Calculated properties

When the reaction [C2H3O2]* + Mo(NMe2)4 → NMe2* + [C2H3O2]Mo(NMe2)3 (Mo(NMe2)4 = tetrakis(dimethylamido)molybdenum) at a full inhibitor layer of acetic acid (bound by AcOH + OH* → C2H3O2* + H2O; 3.4 per nm²), less one molecule per cell, on amorphous SiO2 with 4.1 OH/nm² (supercell area 1.45 nm², p_gas = 10 Pa) is calculated with transition-state theory on optB88-vdW//r²SCAN+rVV10 (remark: not checked against measurements; from a constrained structure, not a true saddle; one patch of a glass that a learned potential made; the slab has a lower form; with estimated vibrations), the common logarithm of the forward reaction rate coefficient (per second, from the adsorbed state) at 250 °C is 5.5.